orthorhombic PbBrI (space group Pnma, no. 62), (010) surface, film thickness 11.2 Å
functional: r2SCAN+rVV10
electron affinity (EA): 3.81 eV